Simulation summary

BLYP run on cubic CrIr₃ [Pm3̄m], (1 1 1) surface, d_slab = 8.7 Å finished: electronic density of states near the Fermi level (within about 0.2 eV) = 1.114 states/eV per atom, spin polarization P close to the Fermi level = 12.62 %, largest single-site spin moment (m_max) = 2.188 μB
optB86b-vdW run on monoclinic HfTiTe₄ [P2/m], sheet, layer count 2 finished: electronic density of states near the Fermi level (within about 0.2 eV) = 0.325 states/eV per atom
N12 run on Cr5Al [Cmmm] (remark: doubtful) finished: electronic density of states near the Fermi level (within about 0.2 eV) = 0.787 states/eV per atom, spin polarization P close to the Fermi level = 15.22 %, largest single-site spin moment (m_max) = 1.267 μB
LDA run on tetragonal Ba₂InO₄ [I4/mmm] finished: electronic density of states near the Fermi level (within about 0.2 eV) = 1.163 states/eV per atom, Hill shear modulus = 47.01 GPa, VRH Young's modulus = 122.1 GPa, elastic modulus C11 = 179.2 GPa, elastic modulus C12 = 51.51 GPa, elastic modulus C13 = 65.61 GPa
OFR2 run on Ga4AlPSb4 [R3m] finished: electronic density of states near the Fermi level (within about 0.2 eV) = 0.035 states/eV per atom
r2SCAN run on tetragonal SrCo₂GeP [I4mm] finished: electronic density of states near the Fermi level (within about 0.2 eV) = 0.462 states/eV per atom
r2SCAN run on W₃MoC₄, (100) film, thickness ≈ 7 Å, indexed as {11-20} in the underlying hexagonal cell, V substituted for the outermost Mo (remark: doubtful) finished: electronic density of states near the Fermi level (within about 0.2 eV) = 0.482 states/eV per atom
r2SCAN run on tetragonal CaAu₄Cd₂ [I4/mmm], (1 0 0) surface, d_slab = 3.5 Å (remark: doubtful) finished: electronic density of states near the Fermi level (within about 0.2 eV) = 0.473 states/eV per atom
HSE06 run on monoclinic Au₃InSbBi [P2₁/m], (0 1 0) surface, d_slab = 8.2 Å finished: electronic density of states near the Fermi level (within about 0.2 eV) = 0.259 states/eV per atom
HSE06 run on orthorhombic Au₃SbBi₂ [Cmcm], (1 0 0) surface, d_slab = 6.8 Å (remark: doubtful) finished: electronic density of states near the Fermi level (within about 0.2 eV) = 0.369 states/eV per atom
HSE12 run on Nb2Ru6B [Fm-3m], (111) surface, 18.2 Å film finished: electronic density of states near the Fermi level (within about 0.2 eV) = 0.276 states/eV per atom
PBEsol run on SrPd2In [P63/mmc] finished: electronic density of states near the Fermi level (within about 0.2 eV) = 0.474 states/eV per atom, Hill shear modulus = 25.69 GPa, VRH Young's modulus = 65.67 GPa, elastic modulus C11 = 127.3 GPa, elastic modulus C12 = 62.66 GPa, elastic modulus C13 = 18.54 GPa